{"formula": "Ba4Rh3C5", "sg": "C2/m", "xc": "r²SCAN, for the best-conducting or the mean polarisation", "remark": "above a zero of ε1 at 1.59 eV that is too damped to count", "lowest plasmon resonance energy (max-conductivity or avg. polarization) [eV]": 20.08}
{"formula": "Zr3O", "sg": "P6_322", "xc": "r²SCAN, for the best-conducting or the mean polarisation", "remark": "above a zero of ε1 at 0.74 eV that is too damped to count", "lowest plasmon resonance energy (max-conductivity or avg. polarization) [eV]": 8.87}
{"formula": "LaPd6Sn4", "sg": "P-6m2", "xc": "r²SCAN, for the best-conducting or the mean polarisation", "remark": "above a zero of ε1 at 2.00 eV that is too damped to count", "lowest plasmon resonance energy (max-conductivity or avg. polarization) [eV]": 12.92}
{"formula": "Sc2ZrCd", "sg": "P4/mmm", "xc": "r²SCAN, for the best-conducting or the mean polarisation", "remark": "above a zero of ε1 at 2.98 eV that is too damped to count", "lowest plasmon resonance energy (max-conductivity or avg. polarization) [eV]": 13.47}